Simulation summary

- HfSnSe2Te2, sheet: DFT (PBEsol) work function 5.54 eV
- HfZr2Ti2N5 (space group R3m): MACE-MPA-0 (machine-learned potential) volume 11.1 Å³ per atom
- GST225 (space group #8): r2SCAN meta-GGA volume 31.8 Å³ per atom
- TiWSn4 (space group #43), +4.5% biaxial strain parallel to (001), zero out-of-plane strain: DFT (PBEsol) mean distance to the nearest neighbour 2.886 Å, shortest distance from W to its first shell of neighbours 2.857 Å, longest distance from W to its first shell of neighbours 3.013 Å
- Tl (space group Fm-3m), +4.5% shear strain between [001] and [110]: WC density of states within about 0.2 eV of the Fermi level 0.547 states/eV per atom, mean Fermi velocity 11.39 10⁵ m/s, energy relative to the unstrained cell 0.864 meV/atom, shear stress 0.370 GPa
- W6Co2Ni4B (space group #227): DFT (PBE) largest spin moment on one atom 0.480 μB
- SrAl2ZrO6 (space group #155): SevenNet-0 (machine-learned potential) volume 10.5 Å³ per atom
- HfVO4 (space group #119), -3% biaxial strain parallel to (001), zero out-of-plane strain: DFT (PBE) density of states within about 0.2 eV of the Fermi level 0.519 states/eV per atom, spin polarisation near the Fermi level 95.33 %, largest spin moment on one atom 1.001 μB, energy relative to the unstrained cell 36.43 meV/atom, mean in-plane stress, positive in tension -16.31 GPa
- MnCo2Ni (space group Pmma): DFT (PBE) net magnetic moment 1.30 μB per atom
- Al4PN3 (space group #215), lattice fixed to that of Ga4PN3: RPBE calculated band gap 0.00 eV
- BiSb3Se4Te2 (space group #6), biaxial ε_∥ = -1.5%, (001) plane: PBE+D3(BJ) lattice constant a 7.059 Å, lattice constant b 4.066 Å, lattice constant c 10.02 Å, density 6.799 g/cm³, mean distance to the nearest neighbour 2.838 Å, shortest distance from Se to its first shell of neighbours 2.727 Å
- Sn3SiO8 (space group #148): DFT-LDA mean electron effective mass 0.18 electron masses
- cadmium monoxide, two-dimensional (2D) nanosheet, strained +1.2% along both in-plane axes: PBE+D3(BJ) (remark: doubtful: the cell's symmetry or starting geometry may have kept it from a lower structure) work function 4.15 eV
- alpha-gallium mononitride: DFT (PBEsol) calculated band gap 1.90 eV [measured: band gap 3.4 eV (wurtzite, at Γ)]
- GaAlAs2 (space group #8), biaxial ε_∥ = +2%, (001) plane: GFN1-xTB (tight binding) volume 23.3 Å³ per atom
- Sn5Ge2Si3 (space group #160), +1.5% strain applied along the [0001] axis: DFT (PBE) density of states within about 0.2 eV of the Fermi level 0.109 states/eV per atom, energy relative to the unstrained cell 1.638 meV/atom, uniaxial stress, positive in tension 1.237 GPa
- Ta2S3Se (space group #156): PBE+D3(BJ) formation energy -1.08 eV per atom
- WMoN2 (space group #164): rSCAN density of states within about 0.2 eV of the Fermi level 0.432 states/eV per atom, mean Fermi velocity 7.528 10⁵ m/s
- TlBiSe2 (space group R-3m), at 1.5 GPa: HSE06 hybrid DFT calculated band gap 0.46 eV
- cubic CsO4Cl (space group F-43m), +1% uniaxial strain along [110], other dimensions held: DFT (PBE) (remark: doubtful) hole mass (harmonic mean over directions) 4.350 m_e
- Cd2OS (space group P3m1), +2.4% biaxial strain in the (0001) plane: PET-OMat-S+D3(BJ) (machine-learned potential) energy relative to the unstrained cell 6.579 meV/atom, mean in-plane stress, positive in tension 2.089 GPa
- Sr2BiTaO6 (space group #25), P = 6 GPa: DFT (PBEsol) (remark: doubtful) hole mass (harmonic mean over directions) 1.171 m_e
- MnZn (space group Pm-3m): PW91 net magnetic moment 1.49 μB per atom
- BiMnS3 (space group #12), biaxial ε_∥ = +2.25%, (010) plane: DFT-LDA net magnetic moment 0.00 μB per atom